Simulation summary

## Bi1 O4 Tl5 (space group C2/m)
optB86b-vdW results
V/N: 21.2 A^3/atom

## Ag1 Ca2 O10 Ta3 (space group I-4m2)
DFT-r2SCAN results
average electron effective mass: 0.45 m_0

## Ge2 Re2 Th1 (space group I4/mmm)
DFT-r2SCAN results
ρ_calc: 13.31 g/cm3
cohesive energy of the solid: 5.99 eV per atom
total DOS at the Fermi energy: 0.896 per eV per atom

## Ge2 O5 Sn1 (space group P-1)
r2SCAN, averaged at 300 K results
average hole effective mass: 1.96 m_0